First-principles data

[TM] Ca4Ag4Bi3Sb (Pm) (remark: doubtful: it includes the strain energy of another functional's geometry): energy of mixing from CaAgSb and CaAgBi in the Pnma structure = 1.681 meV/atom